Simulation summary

With OFR2, we obtain for the La-Y-Ga-Al compound LaYGaAl (space group F4̄3m) a density of states within about 0.2 eV of the Fermi level of 0.404 states/eV per atom and a mean Fermi velocity of 5.005 10⁵ m/s.
Calculations on niobium zirconium tantalum nitride (NbZrTa₂N₄) (space group Pmm2) (on the lattice of HfZrTa2N4) with vdW-DF3-opt2 yield a density of states within about 0.2 eV of the Fermi level of 0.340 states/eV per atom.